DFT results

At the r2SCAN-D4//ωB97X-D3(BJ) level, the gas-phase ligand exchange Cu(acac)2 + Al(CH3)3 → Cu(acac)(CH3) + Al(acac)(CH3)2 (acac: acetylacetonate) (remark: not checked against measurements) shows an activation enthalpy at 298 K (from separated reactants, doublet path) of -5.4 kJ/mol.

At the r²SCAN level, beryllium at the silicon position in 4H-silicon carbide (4H polytype, charge -1, Cs symmetry, local vibrational mode: the 2nd highest of 3, mainly a stretch of C-Be, in a phonon gap) (remark: its lab check passed, but had no case like this) shows a harmonic wavenumber of 705 cm-1.

At the r2SCAN ΔSCF on r2SCAN+rVV10 geometries level, a C atom (bonded to 3 H and Si; one of 3 alike) of intact adsorbed SiMe3(NH2) on clean (111) surface of copper (coverage 1.14 × 10¹⁴ cm⁻²) (remark: not checked against measurements; the hole is probably overscreened in this small cell) shows a core-level C 1s binding-energy shift (relative to C bonded to 3 H and Si in gaseous SiMe3(NH2), after adding the adsorbate-free surface's work function) of -0.55 eV and a final-state (screening) part of the C 1s shift (relative to C bonded to 3 H and Si in gaseous SiMe3(NH2), after adding the adsorbate-free surface's work function) of -1.93 eV.

At the RPBE ΔSCF on r2SCAN+rVV10 geometries level, an O atom (in C2H5O; bonded to C, and to 3 Ta of the surface) of reacted EtOH (split into C2H5O (on Ta) and H (on Ta)) on bare θ-TaN(0001), ending in Ta (coverage 1.12 × 10¹⁴ cm⁻²) (remark: its lab check passed, but had no case like this; the surface is metastable, as it has a lower form; other products may be lower) shows a core-level O 1s binding energy (from the Fermi level, calibrated to one measured line) of 532.55 eV.

At the HSE06 on r2SCAN geometries level, an O atom (bonded to 2 Ga and 1 Zn; 3.69 Å from the defect) at interstitial H (charge -1; as H on metal; nearest metals Zn at 1.8 Å, Zn at 1.8 Å, Zn at 2.6 Å, Zn at 2.8 Å and Zn at 2.8 Å) in amorphous Ga-Zn oxide (Ga:Zn = 1:5) (remark: such values missed their lab check; a learned potential made the glass; usually not the lowest form at this charge; the sign means little, as η is near 1) shows a quadrupole coupling C_Q of ¹⁷O of 5.41 MHz.

At the HSE level, an interstitial silicon atom in cubic Al8SbAs7 (F-43m, #216) (ordered alloy) (remark: a lower state may be missing; this method missed its lab check) shows a transition level above valence band (+2/0) of 1.11 eV and a transition level below conduction band (+2/0) of 0.55 eV.

According to r2SCAN on HSE06 geometries, strontium at the zirconium position next to fluorine at the oxygen position in m-zirconium dioxide (charge 0, spin 1/2, on the O site with 3 Zr at a mean 2.09 Å, about C1 symmetry, nucleus: Zr with 7 O at 2.03 to 2.44 Å, 2.05 Å from the atom with the most spin) (remark: this charge is never the stable one; the isotropic part is numerically unsure by about 3 MHz; the isotropic part lacks core polarization; in a test radical the isotropic part was over 25% off the all-electron value) has an isotropic ⁹¹Zr hyperfine coupling a of 12.6 MHz.

According to r²SCAN, an O atom (bonded to 2 In and 1 Ga; to 2 In and 2 Ga without the defect; 2.58 Å from the defect) at interstitial H (charge -1; as H on metal; nearest metals Ga at 1.7 Å, In at 2.1 Å, In at 2.1 Å, In at 2.9 Å and Ga at 3.2 Å) in a-InGaZnO (In:Ga:Zn = 3:2:1) (remark: such values missed their lab check; a learned potential made the glass; usually not the lowest form at this charge) has a quadrupole coupling C_Q of ¹⁷O of 2.60 MHz and a field-gradient asymmetry η of 0.18.